| Compound | Space group | System | Theory | Result |
|---|---|---|---|---|
| Rb1 S2 Yb1 | P63/mmc | - | PBEsol | bulk modulus 49 GPa |
| Ge1 Y1 | P63/mmc | started as wurtzite | PET-OMAD-S (machine-learned potential) | volume 30.4 Å³ per atom |
| As1 Cu1 Nb6 P1 | P-6 | - | HSE06 | volume 16.3 Å³ per atom |
| CsNa2P | R3m | - | PET-MAD-S 1.6 (machine-learned potential) | formation energy -0.38 eV per atom |